First-principles data

| Compound | Symmetry | Case | Method | Remark | Result |
|---|---|---|---|---|---|
| 4H-carborundum | P63mc | pair made of Si-site Sc and a Si-on-C antisite defect, 4H polytype, charge +3, Cs symmetry, local vibrational mode: the highest of 3, mostly of atoms other than the defect's Si, in a phonon gap | r²SCAN | its lab check passed, but had no case like this | harmonic vibrational frequency shift on substituting ³⁰Si for the defect's ²⁸Si -0.5 cm^-1 |
| MgO | Fm-3m | interstitial O, charge +1, C2h symmetry, local vibrational mode: the only one, mainly a stretch of O-O | r²SCAN | its lab check passed, but had no case like this | harmonic wavenumber shift Δν on substituting ¹⁸O for ¹⁶O at the defect's oxygen site -30.3 cm^-1; harmonic mode shift Δν upon ¹⁸O labeling of one ¹⁶O site 1.36 Å away from the defect O -30.3 cm^-1 |